DFT results

Calculations on orthorhombic TiTaIrNi$_5$ [No. 25] (-1% (010) biaxial strain) with r2SCAN meta-GGA yield a longest distance from Ir to its first shell of neighbours of 2.645 Å and a strain normal to the (010) plane of 0.954 %.